formula; system; theory; remark; result
hydroxylated (101) face of α-cristobalite SiO2 with 4.9 OH nm⁻² present as single silanols; band of the Hf-Cl stretch of Cl bonded to Hf (one mode per cell) at the reacting site after the step O-HfCl3* + NH3 → O-HfCl2(NH2)* + HCl (earlier: HfCl4 binds at O-H and loses Cl as HCl), 1.6 nm² supercell; GGA-PBEsol; "not checked against measurements; the product may have lower forms; less sure, as it couples to atoms that were held; rough, from few k-points"; infrared intensity (per cell, summed over both in-plane directions) 8.0 km/mol
gaseous Zn(OH)(dmap)⁺; doublet, rearranged, cation of: (1-dimethylamino-2-propoxo)(hydroxo)zinc; ωB97X-D3(BJ); -; "shortest Zn-O distance 1.752 Å; Zn-N distance 4.562 Å"
interstitial H near the a-SiO2/a-InGaZnO4 interface (model 2); depth of 1.5 Å in amorphous SiO2 from interface 1, 1 O neighbor(s) in charge state +1, 1 O neighbor(s) in charge state -1; HSE; "one site in one model; one charge is only metastable; includes a wider rearrangement of the stack; the H stays a proton, with its electrons on the stack's own atoms; its depth differs with its charge; this method missed its lab check"; "transition level above valence band of amorphous InGaZnO4 (+1/-1) 3.39 eV; transition level below conduction band of amorphous InGaZnO4 (+1/-1) -0.77 eV; transition level above valence band of amorphous SiO2 (+1/-1) 4.78 eV; transition level below conduction band of amorphous SiO2 (+1/-1) 2.69 eV"
amorphous oxide with a metal composition of In:Ga:Zn = 4:2:3; "O atom (bonded to 1 In, 2 Ga and 1 Zn; 2.89 Å from the defect) at an O vacancy (charge +2; the missing O was bonded to 2 In, 1 Ga and 1 Zn; nearest metals Ga at 2.1 Å, In at 2.4 Å, In at 2.5 Å, Zn at 2.7 Å and In at 3.0 Å)"; r²SCAN; "such values missed their lab check; a learned potential made the glass"; "quadrupole coupling C_Q of ¹⁷O -1.82 MHz; field-gradient asymmetry η 0.69"
single Ga-for-Co substitution 4.3 Å under the mixed Co–Si termination of CoSi(100); -; BEEF-vdW on rescaled rev-vdW-DF2 geometries; "the same calculation in rev-vdW-DF2 missed its lab check on pure metals; the clean slab may be magnetic"; substitution energy (Ga taken from gaseous GaH3 minus 3/2 H2, Co returned to ferromagnetic solid Co) 1.19 eV
zinc-blende SiC; Ag-for-Si substitution, neutral defect with 3 unpaired electrons, concentration 1 × 10²⁰ cm⁻³; HSE06 (partly with r2SCAN force constants) + T-matrix and Boltzmann transport; "the same calculation in r2SCAN missed its lab check; leaves out scattering by the defect's spin or reorientation; from a small supercell, whose images affect the defect strongly"; "mean phonon-defect scattering rate from the mass change alone (2 THz) 0.67 ns⁻¹; mean phonon-defect scattering rate from the mass change alone (3 THz) 5.0 ns⁻¹; mean phonon-defect scattering rate from the mass change alone (4 THz) 32 ns⁻¹; mean phonon-defect scattering rate from the mass change alone (6 THz) 350 ns⁻¹; mean phonon-defect scattering rate from the mass change alone (8 THz) 88 ns⁻¹; mean phonon-defect scattering rate from the mass change alone (12 THz) 58 ns⁻¹"
cubic ZrO2 (111) slab model (space group P-43m, 2 cation layers, no substrate); before adsorption; r2SCAN+rVV10; "not checked against measurements; the film left that phase as it relaxed, and what it became depends on the search"; "mean bond length of O bound to 3 cations (at the surface) 2.23 Å; mean Bader charge of O bound to 3 cations (at the surface) -1.35 e; mean bond length of O bound to 4 cations (at the surface) 2.19 Å; mean Bader charge of O bound to 4 cations (at the surface) -1.33 e"
the gas-phase dissociative electron attachment e⁻ + C2H5Cl → CH2ClCH2⁻ (as loosely held pieces) + H; parent molecule: chloroethane; ωB97M-V//ωB97X-D3(BJ); not checked against measurements; thermochemical threshold energy at 0 K 1.34 eV
EtNH2 adsorbed on fluorinated α-Al2O3(0001), with 15.3 bridging F per nm²; coverage 0.73 × 10¹⁴ cm⁻², molecular state; rev-vdW-DF2//r2SCAN+rVV10; not checked against measurements; adsorption energy (negative if bound) -0.26 eV
SeOBr2 + O⁺ + 2e⁻ channel in the electron ionization of gas-phase SeO2Br2; -; CCSD(T)//ωB97X-D3(BJ); not checked against measurements; thermochemical threshold energy at 0 K 15.83 eV
gaseous TiMeF; name: fluoro(methyl)titanium; binary-encounter-Bethe (BEB) theory on Hartree-Fock orbitals with an ωB97M-V threshold; "not checked against measurements; Hartree-Fock's electronic state may differ from DFT's"; "peak total electron-impact ionization cross section 7.77 Å²; electron energy at the peak of the ionization cross section 82 eV"
Si(001)/SiO2/Al2O3 stack; "Si dangling bond (backed by three Si) (charge -1; 0.3 Å into the Si from the Si/SiO2 interface at the channel's lower face; nearest its centre are Si at 0.0 Å, Si at 2.4 Å and Si at 2.4 Å) in a stack"; PBEsol on HSE06 geometries; "atoms' shifts narrowly missed their lab check; one small model of the interface"; "initial-state Si 2p binding-energy shift caused by the defect (one atom 4.1 Å from the defect's centre) -0.29 eV; initial-state Si 2p binding-energy shift caused by the defect (one atom 4.2 Å from the defect's centre) -0.22 eV"
reaction Ni(CH3CH(CH3)NCHCHNC(CH3)CH3)(iPr-dad)* → Ni(iPr-dad)* + CH3CH(CH3)NCHCHNC(CH3)CH3* on Ni/Si-terminated NiSi(111); iPr-dad: 1,4-diisopropyl-1,4-diazabutadiene; optB88-vdW//rev-vdW-DF2; "this method puts whole depositions too far uphill; the surface itself rearranges"; reaction energy (each species adsorbed separately) -1.28 eV
unsupported (001) nanosheet comprising 6 cationic layers of t-Hf0.5Zr0.5O2 (P42/nmc); indices defined for lattice constants 3.6, 3.6, 5.2 Å, hafnium and zirconium occupying alternate planes, double-sided adsorption with 4 H2O per side in a 26 Å² cell; r2SCAN+rVV10; "not checked against measurements; the film left that phase as it relaxed, and what it became depends on the search"; "change from the bulk in the spacing between cation layers 1 and 2 (counted from the surface, mean of both faces) 2.0 %; change from the bulk in the spacing between cation layers 2 and 3 (counted from the surface, mean of both faces) 1.0 %; change from the bulk in the spacing between cation layers 3 and 4 (counted from the surface, mean of both faces) 1.4 %"
clean Ru(0001) surface; "N atom (in C2H6N; bonded to 2 C, and to 2 Ru of the surface) of the adsorbed product of the step SiMe3(NMe2) → SiMe3* + NMe2*, 0.99 nm⁻² coverage"; RPBE ΔSCF on r2SCAN+rVV10 geometries; "its lab check passed, but had no case like this; the product may have lower forms"; core-level N 1s binding energy (from the Fermi level, calibrated to one measured line) 398.46 eV
low-density amorphous InGaZnO4 (mass density 4.75 g/cm³) containing an H_i defect; 1-In environment, 7-site mean; HSE; "a learned potential made the glass; not checked against measurements; in r2SCAN it would probably ionise first at some sites"; lowest single-hop barrier (charge -1, H moves among the metals) 0.75 eV